Simulation summary

In-Ga-Zn oxide (amorphous, 2:1:1 metal atomic ratio), O atom (bonded to 3 In and 1 Ga; 3.38 Å from the defect) at an O vacancy holding one H (charge -1; as H on metal; the missing O was bonded to 1 In, 1 Ga and 1 Zn; nearest metals Zn at 1.5 Å, Ga at 1.8 Å, In at 2.0 Å, Ga at 2.7 Å and Zn at 3.5 Å) / LAK on r2SCAN geometries (remark: such values missed their lab check; a learned potential made the glass; the structure isn't a minimum in HSE06; it may ionize in a larger cell; metals trap two of the electrons, and in HSE06 such forms are almost never as stable as charge +1) / quadrupole coupling C_Q of ¹⁷O: -2.26 MHz